Simulation summary

crystal  system  theory  remark  In 3d core-level binding energy shift relative to the In average in the defect-free film [eV]
amorphous form of InGaZnO4  In atom (neighbours O at 2.07, 2.07, 2.08, 2.19 and 2.37 Å; nearest metal In at 3.21 Å), quenched structure 3, no defects  r2SCAN ΔSCF  not checked against measurements; a learned potential made the glass  -0.22